Computed values

With r2SCAN+D3, we obtain for S3 Sc2 Se1 Zn1 (R-3m) a calculated band-gap energy of 0.69 eV. Calculations on K2AgCuSe2 (P-4m2) with r2SCAN meta-GGA yield a volume per atom of 24.6 A^3/atom.